Calculated properties

When BaSrTiSnO6 (F-43m, no. 216) is calculated with DFT (LDA), the cell volume per atom is 12.5 Å³/atom.

We ran PBE+U on CaYCr2O6 (Pmn21, no. 31) and found that its magnetic moment is 0.50 μB/atom.

We ran DFT (LDA) on Ag2ZnGeS4 (I-4, no. 82) ((001)-plane biaxial strain: +1.5%) and found that its cell parameter a is 5.644 Å, its length of lattice vector c is 10.19 Å, its density is 4.932 g/cm^3, its average nearest-neighbour interatomic distance is 2.305 Å, its shortest center-to-vertex distance in the Ag coordination polyhedron is 2.463 Å and its largest Ag–ligand distance in the first coordination shell is 2.493 Å. Measurements on unstrained Ag2ZnGeS4 (tetragonal) find a density of 4.6799 g/cm³ (calculated from X-ray lattice parameters).

When Zn4SeS3 (P-43m, no. 215) is calculated with PBEsol+D3(BJ), the calculated electronic band gap is 1.72 eV.

When OsSbSe (P21/c, no. 14) ((001)-plane biaxial strain: +1.6%) is calculated with DFT-PBEsol (remark: doubtful), the directional harmonic mean hole mass ⟨1/mh*⟩⁻¹ is 0.834 m_e.

We ran DFT (LDA) on In2AuGaP4 (Pmm2, no. 25) ((100) plane strained biaxially by +2.4%, remaining dimensions unchanged) and found that its near-Fermi-level density of states (DOS, window half-width ≈ 0.2 eV) is 0.393 states/eV per atom.

We ran DFT-PBE on α-quartz SiO2 (P3221, no. 154) and found that its average electron effective mass is 0.75 m_e. Experimentally, SiO2 (amorphous) has an electron mass of 0.5 m_e (film, tunnelling effective mass, thermally grown thin oxide, Fowler-Nordheim tunnelling).

We ran DFT-PBE on rock salt HfN and found that its near-Fermi-level density of states (DOS, window half-width ≈ 0.2 eV) is 0.313 states/eV per atom and its Fermi velocity averaged over the Fermi surface is 10.60 10⁵ m/s.